DFT results

At the r²SCAN+U level, CuGaCrO4 (space group P4122, tetragonal) shows a field gradient Vzz (Cu) of -22.8 ×10²¹ V/m², a field gradient's asymmetry (Cu) of 0.02, a quadrupole coupling size (Cu) of 121 MHz, a highest NQR line (Cu) of 60.6 MHz, a field gradient Vzz (Ga) of 2.51 ×10²¹ V/m² and a field gradient's asymmetry (Ga) of 0.61.
According to DFT (r2SCAN), SrMgPd4Sb2 (space group R-3m, rhombohedral) has a field gradient Vzz (Sr) of -1.50 ×10²¹ V/m², a field gradient's asymmetry (Sr) of 0.00, a quadrupole coupling size (Sr) of 11.1 MHz, a highest NQR line (Sr) of 1.85 MHz, a field gradient Vzz (Mg) of -0.07 ×10²¹ V/m² and a field gradient's asymmetry (Mg) of 0.00.
According to DFT (r2SCAN), Cs2ReClF5 (space group I4mm) has a field gradient Vzz (Cs) of -5.30 ×10²¹ V/m², a field gradient's asymmetry (Cs) of 0.68, a quadrupole coupling size (Cs) of 0.439 MHz, a highest NQR line (Cs) of 0.090 MHz, a field gradient Vzz (Re) of 4.56 ×10²¹ V/m² and a field gradient's asymmetry (Re) of 0.00.
According to r²SCAN+rVV10, NaCd2GaTe4 (space group I-42m, tetragonal) has a field gradient Vzz (Na) of 0.78 ×10²¹ V/m², a field gradient's asymmetry (Na) of 0.00, a quadrupole coupling size (Na) of 1.97 MHz, a highest NQR line (Na) of 0.985 MHz, a field gradient Vzz (Cd) of 3.07 ×10²¹ V/m² and a field gradient's asymmetry (Cd) of 0.00.
According to r²SCAN+rVV10, LiInHfCl6 (space group P-31c, trigonal) has a field gradient Vzz (Li) of -0.006 ×10²¹ V/m², a field gradient's asymmetry (Li) of 0.00, a quadrupole coupling size (Li) of 0.0056 MHz, a highest NQR line (Li) of 0.0028 MHz, a field gradient Vzz (In) of -1.50 ×10²¹ V/m² and a field gradient's asymmetry (In) of 0.00.
At the r²SCAN+rVV10 level, Na3Sr3Sb2As (space group P-62m) shows a field gradient Vzz (As) of -2.14 ×10²¹ V/m², a field gradient's asymmetry (As) of 0.00, a quadrupole coupling size (As) of 16.1 MHz and a highest NQR line (As) of 8.04 MHz.
According to r²SCAN+rVV10, Rh(NH3)3Cl3 (space group P21/m, monoclinic) has a field gradient Vzz (Rh) of 0.61 ×10²¹ V/m² and a field gradient's asymmetry (Rh) of 0.71.
According to DFT (r2SCAN), Ti4AlC2Se (space group P-6m2, hexagonal) has a field gradient Vzz (Al) of -4.77 ×10²¹ V/m², a field gradient's asymmetry (Al) of 0.00, a quadrupole coupling size (Al) of 16.9 MHz, a highest NQR line (Al) of 5.07 MHz, a field gradient Vzz (C) of 0.28 ×10²¹ V/m² and a field gradient's asymmetry (C) of 0.00.
According to DFT (r2SCAN), La2Mg6Sn3 (space group P-62m, hexagonal) has a field gradient Vzz (La) of -4.49 ×10²¹ V/m², a field gradient's asymmetry (La) of 0.00, a quadrupole coupling size (La) of 22.3 MHz, a highest NQR line (La) of 4.79 MHz, a field gradient Vzz (Sn) of 3.39 ×10²¹ V/m² and a field gradient's asymmetry (Sn) of 0.83.
According to r²SCAN+U, AgMoF6 (space group P-1, triclinic) has a field gradient Vzz (Ag) of -3.25 ×10²¹ V/m², a field gradient's asymmetry (Ag) of 0.35, a field gradient Vzz (Mo) of 15.9 ×10²¹ V/m², a field gradient's asymmetry (Mo) of 0.19, a quadrupole coupling size (Mo) of 8.46 MHz and a highest NQR line (Mo) of 2.52 MHz.
At the DFT (r2SCAN) level, BaLuGe4N7 (space group P63mc, hexagonal) shows a field gradient Vzz (Ba) of 0.133 ×10²¹ V/m², a field gradient's asymmetry (Ba) of 0.00, a quadrupole coupling size (Ba) of 0.756 MHz, a highest NQR line (Ba) of 0.378 MHz, a field gradient Vzz (Lu) of -1.64 ×10²¹ V/m² and a field gradient's asymmetry (Lu) of 0.00.
According to r²SCAN+rVV10, Tl2Pb3ThTe6 (space group C2/m, monoclinic) has a field gradient Vzz (Tl) of -1.18 ×10²¹ V/m², a field gradient's asymmetry (Tl) of 0.07, a field gradient Vzz (Th) of 6.32 ×10²¹ V/m², a field gradient's asymmetry (Th) of 0.67, a quadrupole coupling size (Th) of 475 MHz and a highest NQR line (Th) of 133 MHz.
At the DFT (r2SCAN) level, Co2GaGe2 (space group C2/c, monoclinic) shows a field gradient Vzz (Ga) of 15.5 ×10²¹ V/m², a field gradient's asymmetry (Ga) of 0.40, a quadrupole coupling size (Ga) of 64.3 MHz, a highest NQR line (Ga) of 33.0 MHz, a field gradient Vzz (Ge) of -15.1 ×10²¹ V/m² and a field gradient's asymmetry (Ge) of 0.16.
According to DFT (r2SCAN), Zr2Ti3Bi2 (space group C2/m, monoclinic) has a field gradient Vzz (Zr) of 5.10 ×10²¹ V/m², a field gradient's asymmetry (Zr) of 0.97, a quadrupole coupling size (Zr) of 21.7 MHz, a highest NQR line (Zr) of 5.77 MHz, a field gradient Vzz (Bi) of 19.5 ×10²¹ V/m² and a field gradient's asymmetry (Bi) of 0.29.
According to DFT (r2SCAN), NaIn5S8 (space group F-43m, cubic) has a field gradient Vzz (Na) of 0.00 ×10²¹ V/m².
At the DFT (r2SCAN) level, Nb6Mn5Fe (space group Immm) shows a field gradient Vzz (Fe) of 1.74 ×10²¹ V/m² and a field gradient's asymmetry (Fe) of 0.05.
According to DFT (r2SCAN), Hf3CN2 (space group P-3m1, trigonal) has a field gradient Vzz (C) of 0.39 ×10²¹ V/m², a field gradient's asymmetry (C) of 0.00, a field gradient Vzz (N) of -0.31 ×10²¹ V/m², a field gradient's asymmetry (N) of 0.00, a quadrupole coupling size (N) of 0.154 MHz and a highest NQR line (N) of 0.115 MHz.
According to DFT (r2SCAN), La2Ni4CuSb3 (space group P-4m2, tetragonal) has a field gradient Vzz (La) of -0.66 ×10²¹ V/m², a field gradient's asymmetry (La) of 0.50, a quadrupole coupling size (La) of 3.30 MHz, a highest NQR line (La) of 0.688 MHz, a field gradient Vzz (Cu) of 2.78 ×10²¹ V/m² and a field gradient's asymmetry (Cu) of 0.00.
According to DFT (r2SCAN), La5RuAg2 (space group Pbam) has a field gradient Vzz (Ru) of 17.4 ×10²¹ V/m², a field gradient's asymmetry (Ru) of 0.24, a quadrupole coupling size (Ru) of 194 MHz, a highest NQR line (Ru) of 57.5 MHz, a field gradient Vzz (Ag) of 4.88 ×10²¹ V/m² and a field gradient's asymmetry (Ag) of 0.92.
At the DFT (r2SCAN) level, Nb12RhSn3 (space group Pmmm, orthorhombic) shows a field gradient Vzz (Rh) of -1.23 ×10²¹ V/m² and a field gradient's asymmetry (Rh) of 0.54.
According to DFT (r2SCAN), Y3AlN2 (space group P63/mmc, hexagonal) has a field gradient Vzz (Al) of -6.40 ×10²¹ V/m², a field gradient's asymmetry (Al) of 0.00, a quadrupole coupling size (Al) of 22.7 MHz, a highest NQR line (Al) of 6.80 MHz, a field gradient Vzz (N) of 0.32 ×10²¹ V/m² and a field gradient's asymmetry (N) of 0.00.
At the DFT (r2SCAN) level, AcTh2GeN5 (space group I4/mcm, tetragonal) shows a field gradient Vzz (Ac) of -14.2 ×10²¹ V/m², a field gradient's asymmetry (Ac) of 0.00, a field gradient Vzz (Th) of -25.3 ×10²¹ V/m², a field gradient's asymmetry (Th) of 0.61, a quadrupole coupling size (Th) of 1903 MHz and a highest NQR line (Th) of 537 MHz.
According to DFT (r2SCAN), Mg2FeRh3 (space group P4/mmm) has a field gradient Vzz (Mg) of -0.03 ×10²¹ V/m², a field gradient Vzz (Fe) of -0.45 ×10²¹ V/m² and a field gradient's asymmetry (Fe) of 0.00.
According to DFT (r2SCAN), Rh3In3Ga (space group R-3m, rhombohedral) has a field gradient Vzz (Ga) of 7.71 ×10²¹ V/m², a field gradient's asymmetry (Ga) of 0.00, a quadrupole coupling size (Ga) of 31.9 MHz and a highest NQR line (Ga) of 15.9 MHz.
At the DFT (r2SCAN) level, LaZrPd4Al2 (space group P-6m2, hexagonal) shows a field gradient Vzz (La) of -14.0 ×10²¹ V/m², a field gradient's asymmetry (La) of 0.00, a quadrupole coupling size (La) of 69.7 MHz, a highest NQR line (La) of 14.9 MHz, a field gradient Vzz (Zr) of -6.08 ×10²¹ V/m² and a field gradient's asymmetry (Zr) of 0.00.
According to DFT (r2SCAN), Ca6AsP2N (space group P21/c) has a field gradient Vzz (N) of 1.29 ×10²¹ V/m², a field gradient's asymmetry (N) of 0.94, a quadrupole coupling size (N) of 0.636 MHz and a highest NQR line (N) of 0.626 MHz.
At the DFT (r2SCAN) level, Sr6ZnIn3 (space group P21/m) shows a field gradient Vzz (Zn) of 3.34 ×10²¹ V/m², a field gradient's asymmetry (Zn) of 0.46, a quadrupole coupling size (Zn) of 9.85 MHz and a highest NQR line (Zn) of 2.84 MHz.
According to DFT (r2SCAN), YHfAs2 (space group R-3m, rhombohedral) has a field gradient Vzz (As) of -0.68 ×10²¹ V/m², a field gradient's asymmetry (As) of 0.00, a quadrupole coupling size (As) of 5.11 MHz and a highest NQR line (As) of 2.56 MHz.
According to DFT (r2SCAN), Zr2Pd2Zn3 (space group C2/m, monoclinic) has a field gradient Vzz (Zr) of -2.43 ×10²¹ V/m², a field gradient's asymmetry (Zr) of 0.07, a quadrupole coupling size (Zr) of 10.4 MHz, a highest NQR line (Zr) of 3.10 MHz, a field gradient Vzz (Pd) of 5.25 ×10²¹ V/m² and a field gradient's asymmetry (Pd) of 0.91.
According to r²SCAN+rVV10, MgSn2Sb2 (space group Cmc21, orthorhombic) has a field gradient Vzz (Mg) of 0.37 ×10²¹ V/m², a field gradient's asymmetry (Mg) of 0.19, a quadrupole coupling size (Mg) of 1.79 MHz and a highest NQR line (Mg) of 0.532 MHz.
According to DFT (r2SCAN), Ca6Au5As (space group Immm, orthorhombic) has a field gradient Vzz (As) of -0.42 ×10²¹ V/m², a field gradient's asymmetry (As) of 0.45, a quadrupole coupling size (As) of 3.13 MHz and a highest NQR line (As) of 1.62 MHz.
At the r²SCAN+rVV10 level, K2Tl3NpS6 (space group C2/m, monoclinic) shows a field gradient Vzz (K) of 1.35 ×10²¹ V/m², a field gradient's asymmetry (K) of 0.34, a quadrupole coupling size (K) of 1.97 MHz and a highest NQR line (K) of 1.00 MHz.